Simulation summary

Compound	System	Method	Remark	Result
wurtzite CoO(0001) with 5.7 bridging OH per nm² (a model of cobalt's native oxide)	reaction Mo(PhEt)2 → C16H19Mo* + H* (by C-H scission; Mo(PhEt)2 = bis(ethylbenzene)molybdenum), 1.40 nm² cell	rev-vdW-DF2//r²SCAN+rVV10	not checked against measurements; this method nearly closes the oxide's gap	reaction energy (from the separated reactants to the adsorbed products) 0.43 eV
bare W(110)	reaction MoCl5 → MoCl4* + Cl* at a full inhibitor layer of (3-aminopropyl)triethoxysilane (bound by APTES → SiC7H18NO2* + C2H5O*; 1.3 per nm²), 1.48 nm² cell	rev-vdW-DF2//r²SCAN+rVV10	not checked against measurements; other bonds change too; the reference layer relaxed to a lower form	reaction energy (from the separated reactants to the adsorbed products) -4.34 eV
bare Ru(0001) surface	reaction Hf(NMe2)4 → Hf(NMe2)3* + NMe2* (Hf(NMe2)4 = tetrakis(dimethylamido)hafnium) at a full inhibitor layer of 1,2-ethanedithiol (bound by ethanedithiol → C2H5S2* + ½ H2; 3.2 per nm²), less one molecule per cell,, slab cell with a surface area of 1.57 nm²	rev-vdW-DF2//r²SCAN+rVV10	not checked against measurements; the inhibitors move aside, over an unknown barrier	reaction energy (from the separated reactants to the adsorbed products) -0.19 eV
chlorinated m-HfO₂(1̄11) (2.3 terminal Cl/nm², 6.9 bridging Cl/nm²)	reaction Cl* + Hf(OtBu)4 → OtBu* + HfCl(OtBu)3 (Hf(OtBu)4 = tetrakis(tert-butoxo)hafnium), slab cell with a surface area of 1.31 nm²	HSE06-D3(BJ)//r²SCAN+rVV10	not checked against measurements; includes the strain of a crowded layer	reaction energy (from the separated reactants to the adsorbed products) -1.22 eV; reaction energy (from the separated reactants to the separated products) -0.35 eV; desorption energy of the gaseous product 0.87 eV
native copper oxide modeled as Cu₂O(100) with 5.6 bridging OH nm⁻²	reaction HfCl4 → HfCl3* + Cl* at a full inhibitor layer of 3-hexyne (bound by hexyne + H* → C6H11*; 2.8 per nm²), slab cell with a surface area of 1.43 nm²	r²SCAN+rVV10	not checked against measurements; in the adsorbed product the ligand only bridges to the surface	reaction energy (from the separated reactants to the adsorbed products) -1.70 eV
α-cristobalite SiO₂(101) slab with 4.9 Si-H terminations per nm² of surface	reaction Ru(PhEt)(Et-chd) → Ru(PhEt)* + Et-chd (with further changes of bonds; Ru(PhEt)(Et-chd) = (1-ethyl-1,4-cyclohexadiene)(ethylbenzene)ruthenium), slab cell with a surface area of 1.63 nm²	ωB97M-V//r²SCAN+rVV10	not checked against measurements; other bonds change too	reaction energy (from the separated reactants to the separated products) 0.86 eV
OH-terminated hexagonal La₂O₃(0001) at a coverage of 10.0 OH nm⁻²	reaction HfCl4 → HfCl3* + Cl* at a full inhibitor layer of aniline (bound by aniline + OH* → C6H6N* + H2O; 3.3 per nm²), slab cell with a surface area of 1.20 nm²	r²SCAN+rVV10	not checked against measurements; a surface atom is drawn up, over an unknown barrier; other bonds change too; the slab has a lower form; the surface has many forms, and lower ones may exist	reaction energy (from the separated reactants to the adsorbed products) -1.12 eV
amorphous Al₂O₃ surface bearing 7.2 OH groups per nm²	reaction O-H* + MoO2(acac)2 → O-MoO2(acac)* + Hacac (MoO2(acac)2 = bis(acetylacetonato)dioxomolybdenum) at a full inhibitor layer of aniline (bound by aniline + OH* → C6H6N* + H2O; 4.5 per nm²), less one molecule per cell,, slab cell with a surface area of 1.11 nm²	rev-vdW-DF2//r²SCAN+rVV10	not checked against measurements; one patch of a glass that a learned potential made; the slab has a lower form	reaction energy (from the separated reactants to the adsorbed products) -0.10 eV; reaction energy (from the separated reactants to the separated products) 0.36 eV
bare Cu(111)	reaction [C5H7O2]* + HfCp(OMe)3 → OMe* + [C5H7O2]Hf(C5H5)(OMe)2* (HfCp(OMe)3 = (cyclopentadienyl)trimethoxohafnium) at a full inhibitor layer of acetylacetone (enol) (bound by Hacac → C5H7O2* + ½ H2; 2.7 per nm²), 1.48 nm² cell	rev-vdW-DF2//r²SCAN+rVV10	not checked against measurements; a product has no bond to the surface, and might desorb	reaction energy (from the separated reactants to the adsorbed products) -0.82 eV
model native oxide of W: a-WO₃, 4.1 OH nm⁻²	reaction C5H13O3Si* + H2O → C5H14O3Si + OH* at a full inhibitor layer of trimethoxy(propyl)silane (bound by Si(nPr)(OMe)3 + H* → SiC5H13O2* + CH4O; 2.0 per nm²), slab cell with a surface area of 1.46 nm²	ωB97M-V//r²SCAN+rVV10	r2SCAN+rVV10 missed its lab check on layers' densities and losses; one patch of a glass that a learned potential made	reaction energy (from the separated reactants to the adsorbed products) -0.06 eV; reaction energy (from the separated reactants to the separated products) 1.14 eV; desorption energy of the gaseous product 1.20 eV
Mo native oxide, modeled as a-MoO₃ with 4.1 OH/nm²	reaction O-[C4H12NSi]* + HfCl4 → O-HfCl3* + [C4H12NSi]Cl at a full inhibitor layer of bis(dimethylamino)dimethylsilane (bound by SiMe2(NMe2)2 + H* → SiC4H12N* + C2H7N; 2.0 per nm²), slab cell with a surface area of 1.46 nm²	HSE06-D3(BJ)//r²SCAN+rVV10	not checked against measurements; one patch of a glass that a learned potential made	reaction energy (from the separated reactants to the adsorbed products) -0.58 eV; reaction energy (from the separated reactants to the separated products) 0.45 eV
Si(100)-(2×1), with one H on each dimer atom	reaction Si-H* + Hf(OiPr)4 → Si-OiPr* + HfH(OiPr)3 (Hf(OiPr)4 = tetraisopropoxohafnium), 2.36 nm² cell	optB88-vdW//r²SCAN+rVV10	not checked against measurements	reaction energy (from the separated reactants to the adsorbed products) -0.68 eV; reaction energy (from the separated reactants to the separated products) 0.56 eV; desorption energy of the gaseous product 1.24 eV
amorphous Si₃N₄ film surface with NH₂ and NH site densities of 4.3 and 4.3 nm⁻², respectively	reaction N-H* + HfCp(NMe2)3 → N-Hf(NMe2)3* + CpH (HfCp(NMe2)3 = (cyclopentadienyl)tris(dimethylamido)hafnium), slab cell with a surface area of 1.16 nm²	rev-vdW-DF2//r²SCAN+rVV10	not checked against measurements; its edge-sharing tetrahedra may be unusually reactive; one patch of a glass that a learned potential made; the slab has a lower form	reaction energy (from the separated reactants to the adsorbed products) -0.47 eV; reaction energy (from the separated reactants to the separated products) -0.09 eV; desorption energy of the gaseous product 0.38 eV
bare TiN(100)	reaction [C11H19O2]* + Mo(CO)6 → [C11H19O2]Mo(CO)5* + CO at a full inhibitor layer of 2,2,6,6-tetramethyl-3,5-heptanedione (enol) (bound by Hthd → C11H19O2* + ½ H2; 1.7 per nm²), 1.78 nm² cell	r²SCAN+rVV10	not checked against measurements	reaction energy (from the separated reactants to the separated products) 1.16 eV
disordered RuO2 layer on Ru(0001), with 3.8 OH per nm² (a model of ruthenium's native oxide)	reaction O-H* + HfCp(OMe)3 → O-Hf(C5H5)(OMe)2* + MeOH (HfCp(OMe)3 = (cyclopentadienyl)trimethoxohafnium), 1.57 nm² cell	r²SCAN+rVV10	not checked against measurements; a structure isn't fully relaxed; one patch of a glass that a learned potential made; the path is probably at a poor site	reaction energy (from the separated reactants to the adsorbed products) -1.71 eV; desorption energy of the gaseous product 0.98 eV
bare NiAl(110)	reaction C4H9S* → C4H9* + S* at a full inhibitor layer of butanethiol (bound by BuSH → C4H9S* + ½ H2; 6.5 per nm²), 0.92 nm² cell	rev-vdW-DF2//r²SCAN+rVV10	r2SCAN+rVV10 missed its lab check on layers' densities and losses; the products may lie far above their lowest places	reaction energy (to the adsorbed products) 0.58 eV